Within HSE, a near-interface Si vacancy in SiO2/Si0.75Ge0.25(110) with the Si0.75Ge0.25 strained to match Si (d_int = 0.8 Å in Si0.75Ge0.25 (interface #2), 1NN shell: 1 O, 3 Si) (remark: one site in one model; includes a wider rearrangement of the stack; its rebonding leaves an atom further out short of a bond; not converged with the cell's size; this method missed its lab check) is found to have a spacing of the (q/q−1) and (q+1/q) charge transition levels, U_eff = ε(q/q−1) − ε(q+1/q), at q = +1 of -0.53 eV and a spacing of the (q/q−1) and (q+1/q) charge transition levels, U_eff = ε(q/q−1) − ε(q+1/q), at q = 0 of 1.85 eV.